First-principles data

compound	system	theory	remark	result
amorphous InGaZnO4 of low density (5.24 g/cm³)	O atom (bonded to 2 In and 1 Zn at 1.90 to 2.13 Å), defect-free, quenched sample 5	r2SCAN meta-GGA	such values missed their lab check; a learned potential made the glass	¹⁷O NMR quadrupolar coupling parameter C_Q 5.49 MHz; quadrupolar asymmetry parameter ηQ 0.55
a-In–Ga–Zn–O with cation ratio In:Ga:Zn = 4:2:3	O atom (bonded to 1 In, 1 Ga and 1 Zn; 3.74 Å from the defect) at an O vacancy (charge +2; the missing O was bonded to 1 Ga and 2 Zn; nearest metals Zn at 2.0 Å, Ga at 2.1 Å, Zn at 2.3 Å, In at 3.5 Å and Ga at 3.6 Å)	HSE06 on r²SCAN geometries	such values missed their lab check; a learned potential made the glass; the sign means little, as η is near 1	¹⁷O NMR quadrupolar coupling parameter C_Q 5.07 MHz
amorphous ternary oxide containing indium and gallium in a mole ratio of 1 to 1	O atom (bonded to 1 In and 2 Ga; 3.98 Å from the defect) at an O vacancy holding two H (charge 0; as two H on metals; the missing O was bonded to 2 In and 1 Ga; nearest metals Ga at 1.9 Å, In at 2.1 Å, In at 2.2 Å, Ga at 3.6 Å and In at 3.7 Å)	LAK on r²SCAN geometries	such values missed their lab check; a learned potential made the glass	¹⁷O NMR quadrupolar coupling parameter C_Q 4.74 MHz
amorphous ternary oxide containing indium and zinc in a mole ratio of 1 to 5	O atom (bonded to 1 In and 3 Zn; 3.35 Å from the defect) at an O vacancy (charge +2; the missing O was bonded to 4 Zn; nearest metals Zn at 1.9 Å, Zn at 2.3 Å, Zn at 2.3 Å, Zn at 2.6 Å and Zn at 3.1 Å)	LAK on r²SCAN geometries	such values missed their lab check; a learned potential made the glass	¹⁷O NMR quadrupolar coupling parameter C_Q 2.11 MHz
amorphous ternary oxide containing gallium and zinc in a mole ratio of 1 to 1	O atom (bonded to 2 Ga and 1 Zn at 1.85 to 1.94 Å), quenched, defect-free, sample ID 1	r²SCAN with semicore states	such values missed their lab check; a learned potential made the glass	¹⁷O NMR quadrupolar coupling parameter C_Q 4.64 MHz
a-In–Ga–Zn–O with cation ratio In:Ga:Zn = 2:1:1	O atom (bonded to 2 In and 1 Ga; 3.68 Å from the defect) at interstitial H (charge -1; as H on metal; nearest metals In at 1.8 Å, Ga at 2.6 Å, Zn at 2.7 Å, Zn at 2.7 Å and In at 2.7 Å)	r2SCAN meta-GGA	such values missed their lab check; a learned potential made the glass; usually not the lowest form at this charge; includes a lasting rearrangement of the glass	¹⁷O NMR quadrupolar coupling parameter C_Q 5.02 MHz; quadrupolar asymmetry parameter ηQ 0.85
amorphous ternary oxide containing gallium and zinc in a mole ratio of 1 to 2	O atom (bonded to 2 Ga and 1 Zn; 2.72 Å from the defect) at an O vacancy holding one H (charge +1; as H on metal; the missing O was bonded to 2 Ga and 2 Zn; nearest metals Ga at 1.7 Å, Zn at 2.5 Å, Zn at 2.7 Å, Zn at 3.4 Å and Ga at 3.6 Å)	LAK on r²SCAN geometries	such values missed their lab check; a learned potential made the glass; includes a lasting rearrangement of the glass	¹⁷O NMR quadrupolar coupling parameter C_Q 4.80 MHz
amorphous In-Ga-Zn oxide (In:Ga:Zn = 1:3:2)	O atom (bonded to 2 In, 1 Ga and 1 Zn at 1.94 to 2.37 Å), defect-free, quenched sample 4	r2SCAN meta-GGA	such values missed their lab check; a learned potential made the glass	¹⁷O NMR quadrupolar coupling parameter C_Q 4.63 MHz; quadrupolar asymmetry parameter ηQ 0.39
amorphous In-Ga oxide (In:Ga = 1:2)	O atom (bonded to 1 In and 2 Ga; 2.86 Å from the defect) at interstitial H (charge +1; as a hydroxyl; nearest metals Ga at 2.5 Å, In at 2.6 Å, In at 2.6 Å, In at 2.9 Å and In at 2.9 Å)	HSE06 on r²SCAN geometries	such values missed their lab check; a learned potential made the glass; includes a lasting rearrangement of the glass	¹⁷O NMR quadrupolar coupling parameter C_Q 5.36 MHz
a-In–Ga–Zn–O with cation ratio In:Ga:Zn = 5:1:3	O atom (bonded to 3 In and 1 Zn; 2.80 Å from the defect) at an O vacancy (charge 0; the missing O was bonded to 3 In and 1 Zn; nearest metals In at 1.7 Å, In at 1.8 Å, In at 2.7 Å, Zn at 2.7 Å and In at 3.6 Å)	LAK on r²SCAN geometries	such values missed their lab check; a learned potential made the glass	¹⁷O NMR quadrupolar coupling parameter C_Q 2.40 MHz
a-In–Ga–Zn–O with cation ratio In:Ga:Zn = 1:4:1	O atom (bonded to 1 In, 1 Ga and 2 Zn; 2.62 Å from the defect) at interstitial H (charge -1; as H on metal; nearest metals Ga at 1.6 Å, Zn at 2.5 Å, Ga at 2.7 Å, In at 2.9 Å and In at 3.3 Å)	r2SCAN meta-GGA	such values missed their lab check; a learned potential made the glass; usually not the lowest form at this charge	¹⁷O NMR quadrupolar coupling parameter C_Q -3.27 MHz; quadrupolar asymmetry parameter ηQ 0.65